CsRb2TcO4 (I-4) was studied in PBEsol, where its elastic stiffness c33 equals 23.09 GPa, its elastic stiffness c44 equals 10.89 GPa, its polycrystalline Poisson's ratio ν (Hill average) equals 0.344, its polycrystalline longitudinal sound velocity equals 3.022 km/s, its transverse acoustic velocity v_T in polycrystalline form equals 1.476 km/s and its Debye temperature (elastic) equals 176.2 K.

Within HSE12s, LaRuCoB2 (I-4m2) is found to have an elastic stiffness c33 of 206.9 GPa, an elastic stiffness c44 of 30.18 GPa, a polycrystalline Poisson's ratio ν (Hill average) of 0.272, a polycrystalline longitudinal sound velocity of 5.516 km/s, a transverse acoustic velocity v_T in polycrystalline form of 3.085 km/s and a Debye temperature (elastic) of 419.2 K.

La2PdNiSb2 (P-6m2) was studied in PBEsol, where its elastic stiffness c33 equals 96.72 GPa, its elastic stiffness c44 equals 40.69 GPa, its polycrystalline Poisson's ratio ν (Hill average) equals 0.332, its polycrystalline longitudinal sound velocity equals 4.094 km/s, its transverse acoustic velocity v_T in polycrystalline form equals 2.054 km/s and its Debye temperature (elastic) equals 238.4 K.

Within PBEsol, Ta2WMoP4 (P-6m2) is found to have an elastic stiffness c33 of 470.0 GPa, an elastic stiffness c44 of 206.6 GPa, a polycrystalline Poisson's ratio ν (Hill average) of 0.250, a polycrystalline longitudinal sound velocity of 6.209 km/s, a transverse acoustic velocity v_T in polycrystalline form of 3.586 km/s and a Debye temperature (elastic) of 482.7 K.

LaPdP (I4_1md) was studied in BEEF-vdW, where its elastic stiffness c33 equals 172.4 GPa, its elastic stiffness c44 equals 31.46 GPa, its polycrystalline Poisson's ratio ν (Hill average) equals 0.332, its polycrystalline longitudinal sound velocity equals 4.595 km/s, its transverse acoustic velocity v_T in polycrystalline form equals 2.302 km/s and its Debye temperature (elastic) equals 275.9 K.

Within PBEsol, LuRhAu2 (P4/mmm) is found to have an elastic stiffness c33 of 226.1 GPa, an elastic stiffness c44 of 92.83 GPa, a polycrystalline Poisson's ratio ν (Hill average) of 0.338, a polycrystalline longitudinal sound velocity of 3.861 km/s, a transverse acoustic velocity v_T in polycrystalline form of 1.912 km/s and a Debye temperature (elastic) of 248.2 K.

Within PBEsol, TiNbIr6 (P4/mmm) is found to have an elastic stiffness c33 of 529.9 GPa, an elastic stiffness c44 of 265.1 GPa, a polycrystalline Poisson's ratio ν (Hill average) of 0.243, a polycrystalline longitudinal sound velocity of 5.729 km/s, a transverse acoustic velocity v_T in polycrystalline form of 3.340 km/s and a Debye temperature (elastic) of 453.9 K.

Within PBEsol, TiNiSi (P-62m) is found to have an elastic stiffness c33 of 298.6 GPa, an elastic stiffness c44 of 138.2 GPa, a polycrystalline Poisson's ratio ν (Hill average) of 0.263, a polycrystalline longitudinal sound velocity of 7.513 km/s, a transverse acoustic velocity v_T in polycrystalline form of 4.261 km/s and a Debye temperature (elastic) of 603.2 K.

Ta3Mo5 (P4mm) was studied in PBEsol, where its elastic stiffness c33 equals 422.4 GPa, its elastic stiffness c44 equals 89.97 GPa, its polycrystalline Poisson's ratio ν (Hill average) equals 0.312, its polycrystalline longitudinal sound velocity equals 5.516 km/s, its transverse acoustic velocity v_T in polycrystalline form equals 2.882 km/s and its Debye temperature (elastic) equals 380.1 K.

NbPdAl (P6_3/mmc) was studied in HSE06, where its elastic stiffness c33 equals 233.0 GPa, its elastic stiffness c44 equals 29.96 GPa, its polycrystalline Poisson's ratio ν (Hill average) equals 0.366, its polycrystalline longitudinal sound velocity equals 5.476 km/s, its transverse acoustic velocity v_T in polycrystalline form equals 2.515 km/s and its Debye temperature (elastic) equals 337.3 K.

Ir3S8 (R-3) was studied in r2SCAN, where its elastic stiffness c33 equals 203.8 GPa, its elastic stiffness c44 equals 101.3 GPa, its polycrystalline Poisson's ratio ν (Hill average) equals 0.215, its polycrystalline longitudinal sound velocity equals 5.668 km/s, its transverse acoustic velocity v_T in polycrystalline form equals 3.415 km/s and its Debye temperature (elastic) equals 439.5 K.

CdPbBr6 (R-3) was studied in BEEF-vdW, where its elastic stiffness c33 equals 32.84 GPa, its elastic stiffness c44 equals 9.49 GPa, its polycrystalline Poisson's ratio ν (Hill average) equals 0.295, its polycrystalline longitudinal sound velocity equals 2.339 km/s, its transverse acoustic velocity v_T in polycrystalline form equals 1.262 km/s and its Debye temperature (elastic) equals 129.2 K.

Within PBEsol, BaAgCuZn (R3m) is found to have an elastic stiffness c33 of 67.49 GPa, an elastic stiffness c44 of 11.45 GPa, an isotropically averaged Drude plasma energy of 5.049 eV, a ħω_p,ab of 5.734 eV, a Drude plasma energy ħω_p along the c axis of 3.276 eV and a bulk resistivity × MFP, directional mean of 13.52 10⁻¹⁶ Ω m².

TiMo2S5Se (P3m1) was studied in rVV10, where its elastic stiffness c33 equals 51.78 GPa, its elastic stiffness c44 equals 12.28 GPa and its polycrystalline Poisson's ratio ν (Hill average) equals 0.263.

Within PBEsol, CaAgF4 (I4/mcm) is found to have an elastic stiffness c33 of 141.8 GPa, an elastic stiffness c44 of 30.47 GPa, a polycrystalline Poisson's ratio ν (Hill average) of 0.332, a polycrystalline longitudinal sound velocity of 5.062 km/s, a transverse acoustic velocity v_T in polycrystalline form of 2.538 km/s and a Debye temperature (elastic) of 354.8 K.

Rh2Cu3Al3 (P-62m) was studied in PBEsol, where its elastic stiffness c33 equals 272.4 GPa, its elastic stiffness c44 equals 67.68 GPa, its polycrystalline Poisson's ratio ν (Hill average) equals 0.339, its polycrystalline longitudinal sound velocity equals 5.625 km/s, its transverse acoustic velocity v_T in polycrystalline form equals 2.774 km/s and its Debye temperature (elastic) equals 390.2 K.

Within PBEsol, TaCo2P2 (P-3m1) is found to have an elastic stiffness c33 of 355.1 GPa, an elastic stiffness c44 of 121.2 GPa, a polycrystalline Poisson's ratio ν (Hill average) of 0.309, a polycrystalline longitudinal sound velocity of 6.250 km/s, a transverse acoustic velocity v_T in polycrystalline form of 3.283 km/s and a Debye temperature (elastic) of 467.0 K.

Within PBEsol, LaZrPt2Ge2 (P-3m1) is found to have an elastic stiffness c33 of 154.7 GPa, an elastic stiffness c44 of 46.22 GPa, an isotropically averaged Drude plasma energy of 3.559 eV, a ħω_p,ab of 3.284 eV, a Drude plasma energy ħω_p along the c axis of 4.054 eV and a bulk resistivity × MFP, directional mean of 19.89 10⁻¹⁶ Ω m².

Within PBEsol, Ir3Ga2Al (P4/mmm) is found to have an elastic stiffness c33 of 312.3 GPa, an elastic stiffness c44 of 86.27 GPa, a polycrystalline Poisson's ratio ν (Hill average) of 0.364, a polycrystalline longitudinal sound velocity of 4.768 km/s, a transverse acoustic velocity v_T in polycrystalline form of 2.203 km/s and a Debye temperature (elastic) of 309.3 K.

Y4Rh3Pd (P4/mmm) was studied in PBEsol, where its elastic stiffness c33 equals 157.4 GPa, its elastic stiffness c44 equals 39.51 GPa, its polycrystalline Poisson's ratio ν (Hill average) equals 0.360, its polycrystalline longitudinal sound velocity equals 4.477 km/s, its transverse acoustic velocity v_T in polycrystalline form equals 2.092 km/s and its Debye temperature (elastic) equals 259.6 K.

Within HSE06, BaAg3Ge (I4mm) is found to have an elastic stiffness c33 of 79.54 GPa, an elastic stiffness c44 of 17.22 GPa, a polycrystalline Poisson's ratio ν (Hill average) of 0.334, a polycrystalline longitudinal sound velocity of 3.283 km/s, a transverse acoustic velocity v_T in polycrystalline form of 1.639 km/s and a Debye temperature (elastic) of 188.8 K.

Within PBEsol, Y3Zn2Si (P4/mmm) is found to have an elastic stiffness c33 of 105.2 GPa, an elastic stiffness c44 of 41.78 GPa, a polycrystalline Poisson's ratio ν (Hill average) of 0.316, a polycrystalline longitudinal sound velocity of 4.524 km/s, a transverse acoustic velocity v_T in polycrystalline form of 2.345 km/s and a Debye temperature (elastic) of 281.2 K.

Within PBEsol, Cu3Sc3SiSe8 (P-4) is found to have an elastic stiffness c33 of 62.82 GPa, an elastic stiffness c44 of 3.24 GPa, a polycrystalline Poisson's ratio ν (Hill average) of 0.452 and a polycrystalline longitudinal sound velocity of 3.547 km/s.

Within PBEsol, ordered Mg0.25Cd0.25Zn0.5 (I4/mmm) is found to have an elastic stiffness c33 of 77.14 GPa, an elastic stiffness c44 of 11.25 GPa, an isotropically averaged Drude plasma energy of 9.324 eV, a ħω_p,ab of 9.180 eV, a Drude plasma energy ħω_p along the c axis of 9.605 eV and a bulk resistivity × MFP, directional mean of 7.887 10⁻¹⁶ Ω m².

Within PBEsol, CsRbPtH2 (R3m) is found to have an elastic stiffness c33 of 23.24 GPa, an elastic stiffness c44 of 4.21 GPa, a polycrystalline Poisson's ratio ν (Hill average) of 0.346, a polycrystalline longitudinal sound velocity of 2.065 km/s, a transverse acoustic velocity v_T in polycrystalline form of 1.002 km/s and a Debye temperature (elastic) of 109.4 K.

Within B3PW91, yttrium(III) selenide (R-3c) is found to have an elastic stiffness c33 of 87.30 GPa, an elastic stiffness c44 of 28.51 GPa, a polycrystalline Poisson's ratio ν (Hill average) of 0.333, a polycrystalline longitudinal sound velocity of 4.438 km/s, a transverse acoustic velocity v_T in polycrystalline form of 2.220 km/s and a Debye temperature (elastic) of 241.7 K.

KAgSnF6 (P312) was studied in PBEsol, where its elastic stiffness c33 equals 19.68 GPa, its elastic stiffness c44 equals 10.17 GPa, its polycrystalline Poisson's ratio ν (Hill average) equals 0.339, its polycrystalline longitudinal sound velocity equals 2.960 km/s, its transverse acoustic velocity v_T in polycrystalline form equals 1.460 km/s and its Debye temperature (elastic) equals 185.1 K.

Within GFN1-xTB (tight binding), AlB3N3As (R3m) is found to have an elastic stiffness c33 of 514.5 GPa, an elastic stiffness c44 of 46.20 GPa, a polycrystalline Poisson's ratio ν (Hill average) of 0.320, a polycrystalline longitudinal sound velocity of 8.942 km/s, a transverse acoustic velocity v_T in polycrystalline form of 4.599 km/s and a Debye temperature (elastic) of 733.7 K.

Within PBEsol, Zn3TiRh4 (P4/mmm) is found to have an elastic stiffness c33 of 287.3 GPa, an elastic stiffness c44 of 109.6 GPa, a polycrystalline Poisson's ratio ν (Hill average) of 0.318, a polycrystalline longitudinal sound velocity of 5.643 km/s, a transverse acoustic velocity v_T in polycrystalline form of 2.918 km/s and a Debye temperature (elastic) of 410.0 K.

Nb2Pt (I4/mcm) was studied in PBEsol, where its elastic stiffness c33 equals 455.0 GPa, its elastic stiffness c44 equals 97.26 GPa, its polycrystalline Poisson's ratio ν (Hill average) equals 0.325, its polycrystalline longitudinal sound velocity equals 5.354 km/s, its transverse acoustic velocity v_T in polycrystalline form equals 2.728 km/s and its Debye temperature (elastic) equals 351.6 K.

Within PBEsol, CaRhP (I4_1md) is found to have an elastic stiffness c33 of 205.9 GPa, an elastic stiffness c44 of 36.69 GPa, an isotropically averaged Drude plasma energy of 3.246 eV, a ħω_p,ab of 3.286 eV, a Drude plasma energy ħω_p along the c axis of 3.164 eV and a bulk resistivity × MFP, directional mean of 21.63 10⁻¹⁶ Ω m².

Ca2OTe (P4/nmm) was studied in PBEsol, where its elastic stiffness c33 equals 104.3 GPa, its elastic stiffness c44 equals 19.88 GPa and its polycrystalline Poisson's ratio ν (Hill average) equals 0.342.